DFT results

Calculations on cubic BaFeO3 (Pm-3m) with r2SCAN+DMFT at 600 K yield a resistivity change with the assumed scattering rate scaled by 0.1 of 5 %, a paramagnetic DMFT electronic thermal conductivity at 600 K of 3.0 W/(m·K) and a DMFT power factor in the paramagnetic state at 600 K of 0.0 μW/(cm K²). Calculations on hexagonal Sn₄Mn₆TbGe₂ (P6/mmm) with r2SCAN+DMFT at 600 K with a fixed double counting yield a resistivity change with the assumed scattering rate scaled by 0.1 of 1 %, a DMFT power factor in the paramagnetic state at 600 K of 0.1 μW/(cm K²) and a paramagnetic DMFT electronic thermal conductivity at 600 K of 6.4 W/(m·K). Calculations on tetragonal RuGdSb₂ (P4/nmm) with r2SCAN+DMFT at 600 K with a fixed double counting yield a resistivity change with the assumed scattering rate scaled by 0.1 of 89 %. Calculations on FeGa (R-3m) with r2SCAN+DMFT at 600 K with a fixed double counting yield a resistivity change with the assumed scattering rate scaled by 0.1 of 0.00 %, a DMFT power factor in the paramagnetic state at 600 K of 0.2 μW/(cm K²) and a DMFT-calculated κel at 600 K of 7.53 W/(m·K). With r2SCAN+DMFT at 600 K with a fixed double counting, we obtain for Y2Ti2Co15 (R-3m) a resistivity change with the assumed scattering rate scaled by 0.1 of 27 % and a paramagnetic DMFT electronic thermal conductivity at 600 K of 16.3 W/(m·K). With r2SCAN+DMFT at 600 K with a fixed double counting, we obtain for Mn2Fe3 (C2/c) a resistivity change with the assumed scattering rate scaled by 0.1 of 4 %, a DMFT power factor in the paramagnetic state at 600 K of 0.0 μW/(cm K²) and a paramagnetic DMFT electronic thermal conductivity at 600 K of 14.2 W/(m·K). Calculations on tetragonal Fe₆VTi (P4/mmm) (double counting: fixed, bands: r2scan, kelvin: 600) with r2SCAN+DMFT at 600 K with a fixed double counting yield a resistivity change with the assumed scattering rate scaled by 0.1 of 27 %, a DMFT power factor in the paramagnetic state at 600 K of 0.9 μW/(cm K²) and a paramagnetic DMFT electronic thermal conductivity at 600 K of 14.8 W/(m·K). With r2SCAN+DMFT at 600 K with J = 0.5 eV and a fixed double counting, we obtain for MnCo2Ga3 (P4/mmm) (j: 0.5, double counting: fixed, bands: r2scan, kelvin: 600) a resistivity change with the assumed scattering rate scaled by 0.1 of 26 %, a DMFT power factor in the paramagnetic state at 600 K of 0.1 μW/(cm K²) and a paramagnetic DMFT electronic thermal conductivity at 600 K of 13.6 W/(m·K). Calculations on orthorhombic PtCuO₂ (Pmmm) (double counting: following, bands: r2scan, kelvin: 600) with r2SCAN+DMFT at 600 K yield a resistivity change with the assumed scattering rate scaled by 0.1 of 90 %. Calculations on tetragonal Ga₂FeMn (P4/mmm) with r2SCAN+DMFT at 600 K with a fixed double counting yield a resistivity change with the assumed scattering rate scaled by 0.1 of 4 %, a DMFT power factor in the paramagnetic state at 600 K of 0.1 μW/(cm K²) and a paramagnetic DMFT electronic thermal conductivity at 600 K of 8.8 W/(m·K). With r2SCAN+DMFT at 600 K with a fixed double counting, we obtain for cubic Ga₃Co₈Fe₄Ge (Pm3̄m) (double counting: fixed, bands: r2scan, kelvin: 600) a resistivity change with the assumed scattering rate scaled by 0.1 of 8 %, a DMFT power factor in the paramagnetic state at 600 K of 3.3 μW/(cm K²) and a paramagnetic DMFT electronic thermal conductivity at 600 K of 9.1 W/(m·K). Calculations on tetragonal SnCoFe₄ (P4/mmm) with r2SCAN+DMFT at 600 K with a fixed double counting yield a resistivity change with the assumed scattering rate scaled by 0.1 of 6 %, a DMFT power factor in the paramagnetic state at 600 K of 0.0 μW/(cm K²) and a paramagnetic DMFT electronic thermal conductivity at 600 K of 12.0 W/(m·K). Calculations on cubic MnSb₃ (Im3̄) (j: 0.2, double counting: fixed, bands: r2scan, kelvin: 600) with r2SCAN+DMFT at 600 K with J = 0.2 eV and a fixed double counting yield a resistivity change with the assumed scattering rate scaled by 0.1 of 14 %, a DMFT power factor in the paramagnetic state at 600 K of 1.9 μW/(cm K²) and a paramagnetic DMFT electronic thermal conductivity at 600 K of 3.2 W/(m·K). With r2SCAN+DMFT at 600 K with a fixed double counting, we obtain for rhombohedral Co₂FeSc (R3̄m) a resistivity change with the assumed scattering rate scaled by 0.1 of 7 %, a DMFT power factor in the paramagnetic state at 600 K of 0.1 μW/(cm K²) and a paramagnetic DMFT electronic thermal conductivity at 600 K of 13.4 W/(m·K). With PBEsol+DMFT at 600 K, we obtain for Sr4Ag3Mn2O4S4 (Ibam) a resistivity change with the assumed scattering rate scaled by 0.1 of 7 %, a paramagnetic DMFT electronic thermal conductivity at 600 K of 0.6 W/(m·K) and a DMFT power factor in the paramagnetic state at 600 K of 0.0 μW/(cm K²). With r2SCAN+DMFT at 600 K with a fixed double counting, we obtain for rhombohedral Co₉Zr₂Hf (R3̄m) a resistivity change with the assumed scattering rate scaled by 0.1 of 65 %. With r2SCAN+DMFT at 600 K with a fixed double counting, we obtain for cubic NiCo₇ (Fm3̄m) a resistivity change with the assumed scattering rate scaled by 0.1 of 45 % and a paramagnetic DMFT electronic thermal conductivity at 600 K of 56.6 W/(m·K). With r2SCAN+DMFT at 600 K with J = 0.55 eV and a fixed double counting, we obtain for rhombohedral GaCo₄Mn₂Ge (R3̄m) (j: 0.55, double counting: fixed, bands: r2scan, kelvin: 600) a resistivity change with the assumed scattering rate scaled by 0.1 of 15 %, a DMFT power factor in the paramagnetic state at 600 K of 1.6 μW/(cm K²) and a paramagnetic DMFT electronic thermal conductivity at 600 K of 8.5 W/(m·K). With r2SCAN+DMFT at 600 K with a fixed double counting, we obtain for hexagonal Fe₆NbGe₆ (P6/mmm) a resistivity change with the assumed scattering rate scaled by 0.1 of 9 %, a DMFT power factor in the paramagnetic state at 600 K of 0.1 μW/(cm K²) and a paramagnetic DMFT electronic thermal conductivity at 600 K of 10.6 W/(m·K). With r2SCAN+DMFT at 600 K with a fixed double counting, we obtain for monoclinic Ga₃Fe₇ (C2/m) a resistivity change with the assumed scattering rate scaled by 0.1 of 4 %, a DMFT power factor in the paramagnetic state at 600 K of 0.1 μW/(cm K²) and a DMFT-calculated κel at 600 K of 11.0 W/(m·K). With r2SCAN+DMFT at 600 K with a fixed double counting, we obtain for tetragonal Ni₄Re₃ (I4/mmm) a resistivity change with the assumed scattering rate scaled by 0.1 of 87 %. With r2SCAN+DMFT at 600 K with a fixed double counting, we obtain for Fe15GaGe4 (R-3m) (double counting: fixed, bands: r2scan, kelvin: 600) a resistivity change with the assumed scattering rate scaled by 0.1 of 4 %, a DMFT power factor in the paramagnetic state at 600 K of 1.1 μW/(cm K²) and a paramagnetic DMFT electronic thermal conductivity at 600 K of 8.5 W/(m·K). With r2SCAN+DMFT at 600 K with a fixed double counting, we obtain for W3Co3N (Fd-3m) a resistivity change with the assumed scattering rate scaled by 0.1 of 54 %. Calculations on CrCoGe (P63/mmc) with r2SCAN+DMFT at 600 K with a fixed double counting yield a resistivity change with the assumed scattering rate scaled by 0.1 of 17 %, a DMFT power factor in the paramagnetic state at 600 K of 0.4 μW/(cm K²) and a paramagnetic DMFT electronic thermal conductivity at 600 K of 11.0 W/(m·K). With r2SCAN+DMFT at 600 K with a fixed double counting, we obtain for rhombohedral CoFe₈ (R3̄) (double counting: fixed, bands: r2scan, kelvin: 600) a resistivity change with the assumed scattering rate scaled by 0.1 of 12 %, a DMFT power factor in the paramagnetic state at 600 K of 0.0 μW/(cm K²) and a paramagnetic DMFT electronic thermal conductivity at 600 K of 21.0 W/(m·K). With r2SCAN+DMFT at 600 K, we obtain for Ba3ZrRu2O9 (P63/mmc) a resistivity change with the assumed scattering rate scaled by 0.1 of 6 %, a paramagnetic DMFT electronic thermal conductivity at 600 K of 0.4 W/(m·K) and a DMFT power factor in the paramagnetic state at 600 K of 0.2 μW/(cm K²). With r2SCAN+DMFT at 600 K with a fixed double counting, we obtain for tetragonal Ni₁₂Fe₃Nb (P4/mmm) a resistivity change with the assumed scattering rate scaled by 0.1 of 9 %, a DMFT power factor in the paramagnetic state at 600 K of 2.0 μW/(cm K²) and a paramagnetic DMFT electronic thermal conductivity at 600 K of 12.5 W/(m·K). Calculations on MnGaGe (P4/nmm) with r2SCAN+DMFT at 600 K with a fixed double counting yield a resistivity change with the assumed scattering rate scaled by 0.1 of 1 %, a DMFT power factor in the paramagnetic state at 600 K of 0.0 μW/(cm K²) and a paramagnetic DMFT electronic thermal conductivity at 600 K of 6.1 W/(m·K). Calculations on Heusler AlVCo₂ (double counting: fixed, bands: pbesol, kelvin: 600) with PBEsol+DMFT at 600 K with a fixed double counting yield a resistivity change with the assumed scattering rate scaled by 0.1 of 37 %, a DMFT power factor in the paramagnetic state at 600 K of 10.0 μW/(cm K²) and a paramagnetic DMFT electronic thermal conductivity at 600 K of 10.5 W/(m·K). With r2SCAN+DMFT at 600 K with a fixed double counting, we obtain for orthorhombic MnTi₃B₄ (Pmmm) a resistivity change with the assumed scattering rate scaled by 0.1 of 86 %. Calculations on Heusler GaMnCo₂ (Fm3̄m) (j: 0.5, double counting: fixed, bands: r2scan, kelvin: 600) with r2SCAN+DMFT at 600 K with J = 0.5 eV and a fixed double counting yield a resistivity change with the assumed scattering rate scaled by 0.1 of 17 %, a DMFT power factor in the paramagnetic state at 600 K of 1.5 μW/(cm K²) and a paramagnetic DMFT electronic thermal conductivity at 600 K of 7.8 W/(m·K). With r2SCAN+DMFT at 600 K with a fixed double counting, we obtain for orthorhombic Mn₂YB₆ (Immm) a resistivity change with the assumed scattering rate scaled by 0.1 of 58 %.